DFT results

At the r²SCAN level, an In atom (bonded to 6 O; 3.58 Å from the defect) at an O vacancy holding one H (charge -1; as H on metal; the missing O was bonded to 3 In and 1 Ga; nearest metals Ga at 1.7 Å, In at 1.9 Å, In at 2.4 Å, In at 2.5 Å and In at 3.6 Å) in amorphous In-Ga mixed oxide with a molar In-to-Ga ratio of 3:1 (remark: not checked against measurements; a learned potential made the glass; it may ionize in a larger cell; metals trap two of the electrons, and in HSE06 such forms are almost never as stable as charge +1; without the cell's charged background, about 0.2 eV higher per unit of positive charge; with the core hole its sign may differ) shows an initial-state In 1s binding energy relative to the average for indium in the defect-free film of 0.15 eV and an initial-state In 1s core-level shift (CLS) from the same atom's binding energy in the pristine structure of 0.07 eV.
At the r²SCAN level, an In atom (bonded to 5 O; 2.65 Å from the defect) at an O vacancy with one H 2.8 Å away (charge -1; as H on metal; the missing O was bonded to 2 Ga and 2 Zn; the metals nearest to the vacant site are Ga at 1.5 Å, Ga at 1.6 Å, Zn at 2.5 Å, Zn at 2.8 Å and Ga at 3.6 Å) in low-density a-InGaZnO₄ (ρ = 5.24 g/cm³) (remark: not checked against measurements; a learned potential made the glass; metals trap two of the electrons, and in HSE06 such forms are almost never as stable as charge +1; without the cell's charged background, about 0.2 eV higher per unit of positive charge; with the core hole its sign may differ) shows an initial-state In 1s binding energy relative to the average for indium in the defect-free film of 0.05 eV and an initial-state In 1s core-level shift (CLS) from the same atom's binding energy in the pristine structure of -0.05 eV.